## Ti2N in Pbcn
DFT-PBEsol results
net magnetic moment μ: 0.0 μB/atom

## TaNi2Pt intermetallic in Pmn2_1
DFT (r2SCAN) results
cell volume per atom: 13 A^3/atom

## Be5La4B11O27F in P1
DFT (r2SCAN) results
calculated VBM–CBM gap: 5.0 eV

## Rb2NaCaBiSe in P4/nmm
hybrid DFT (HSE06) results
calculated minimum direct energy gap: 1.74 eV

## Ti2Ta3 intermetallic in R-3m
r2SCAN+rVV10 results
E_form: 0.1 eV atom⁻¹

## Ga3Se2S in C2/m, (20-1) surface
r2SCAN+rVV10 results
ionization energy: 5.9 eV

## lanthanum copper phosphide (LaCu4P3) in P4/nmm
DFT (r2SCAN) results
λ × mean-squared phonon energy: 121 meV²
r2SCAN logarithmically averaged phonon energy ħω_log, with the spin-orbit coupling correction if any: 17.2 meV

## ordered Ga0.5Al1.5O3 in Cm
hybrid DFT (HSE06) results
cell volume per atom: 10 A^3/atom